At the PBEsol+DMFT level, CoPt2Ni [C2/m] shows a largest screened d-shell local moment in the paramagnetic phase of 1.637 μB, a max. d-shell μ_inst of 1.917 μB and a quasiparticle mass enhancement of 3.742.

At the PBEsol+DMFT level, LiFeO3 [#148] shows a largest screened d-shell local moment in the paramagnetic phase of 2.773 μB and a max. d-shell μ_inst of 3.050 μB.

According to PBEsol+DMFT, BaTiS3 [R-3c] (on the lattice of BaHfS3) has a largest screened d-shell local moment in the paramagnetic phase of 0.052 μB and a max. d-shell μ_inst of 1.454 μB.

At the PBEsol+DMFT level, Mg2RuGa3 [#166] shows a largest screened d-shell local moment in the paramagnetic phase of 0.098 μB, a max. d-shell μ_inst of 1.381 μB and a quasiparticle mass enhancement of 1.079.

At the PBEsol+DMFT level, Co3Si [#221] shows a largest screened d-shell local moment in the paramagnetic phase of 0.460 μB, a max. d-shell μ_inst of 1.495 μB and a quasiparticle mass enhancement of 1.818.

According to PBEsol+DMFT, ZrTiSnSe6 [#156] has a largest screened d-shell local moment in the paramagnetic phase of 0.000 μB and a max. d-shell μ_inst of 1.439 μB.

According to PBEsol+DMFT, cobalt monoboride [#62] (+4.5% shear strain between [001] and [010]) has a largest screened d-shell local moment in the paramagnetic phase of 0.000 μB, a max. d-shell μ_inst of 1.405 μB and a quasiparticle mass enhancement of 1.288.

According to PBEsol+DMFT, WNb2CN2 [#38] has a largest screened d-shell local moment in the paramagnetic phase of 0.000 μB, a max. d-shell μ_inst of 1.601 μB and a quasiparticle mass enhancement of 1.060.